DFT results

r2SCAN+rVV10 gives a HfW2(100)/BaCO3(101) junction (remark: this method failed a lab check: work of separation) a work of separation of 1.16 J/m².
r2SCAN+rVV10 predicts that a CuSe2(010)/CaPtF6(01-12) junction (remark: this method failed a lab check: work of separation) has a work of separation of 0.27 J/m².
r2SCAN+rVV10 gives a PdCoO2(01-12)/KBr(100) junction (remark: this method failed a lab check: work of separation) a work of separation of 0.45 J/m².
r2SCAN+rVV10 gives a CuBr(110)/Bi2O2Se(103) junction a work of separation of 0.44 J/m², a shortest distance across of 1.90 Å and an interface dipole of 0.99 eV.
r2SCAN+rVV10 predicts that a TeO2(101)/ZnTe(110) junction has a work of separation of 0.26 J/m², a shortest distance across of 1.95 Å and an interface dipole of -0.75 eV.
r2SCAN+rVV10 gives Pm-3m HoMg(110) on P42/mnm IrO2(110) a work of separation of 5.78 J/m², a shortest distance across of 1.98 Å and a contact potential of -2.26 eV.
r2SCAN+rVV10 gives Cc Cu2SiS3(010) on R-3m CdCN2(01-12) a work of separation of 1.11 J/m², a shortest distance across of 1.82 Å and an interface dipole of 1.56 eV.
r2SCAN+rVV10 gives a Sr3P2O8(0001)/Si(100) junction a work of separation of 0.59 J/m², a shortest distance across of 1.75 Å and an interface dipole of -3.04 eV.
r2SCAN+rVV10 gives Fm-3m ErSb(100) on Pm-3m BaZrO3(100) (remark: this method failed a lab check: work of separation) a work of separation of 1.18 J/m².
r2SCAN+rVV10 predicts that Al3Sc(111) on MoSi2(101) (molybdenum disilicide structure) has a work of separation of 2.77 J/m², a work of adhesion (at most twice the metal's surface energy) of 2.77 J/m², a contact angle of 33 degrees and a spacing of 1.92 Å.
r2SCAN+rVV10 gives Fm-3m ZrN(100) on Pa-3 ZnSe2(100) (remark: this method failed a lab check: work of separation) a work of separation of 1.84 J/m².
r2SCAN+rVV10 gives a Ba2ZrO4(001)/InSe(0001) [P6_3/mmc] junction a work of separation of 0.30 J/m², a shortest distance across of 3.21 Å and an interface dipole of -0.59 eV.
r2SCAN+rVV10 predicts that a SrCaGe(001)/SiC2N4(111) junction has a work of separation of 1.45 J/m², a shortest distance across of 2.29 Å and an interface dipole of -0.61 eV.
r2SCAN+rVV10 predicts that Cmcm FeAl6(111) on C2/c ZnSiO3(010) (remark: this method failed a lab check: work of separation) has a work of separation of 1.34 J/m².
r2SCAN+rVV10 predicts that a hexagonal Co(0001)/CdTe(111)B junction (remark: this method failed a lab check: work of separation) has a work of separation of 1.83 J/m².
r2SCAN+rVV10 predicts that Pnma NiSi(111) on Pnma PbBr2(001) (remark: this method failed a lab check: work of separation) has a work of separation of 0.85 J/m².